DFT results

According to r2SCAN, ZrOsCoGa (F-43m) has a density of 11.52 g/cm³, a mean distance to the nearest neighbour of 2.677 Å, a lattice constant a of 6.183 Å and a mean distance from the Os site to its 8 nearest neighbours of 2.677 Å.

At the PBEsol level, RbLiGeF₆ (P312) shows a density of 3.330 g/cm³, a mean distance to the nearest neighbour of 1.950 Å, a lattice constant a of 5.174 Å, a lattice constant c of 6.000 Å and a mean distance from the Ge site to its 6 nearest neighbours of 1.820 Å.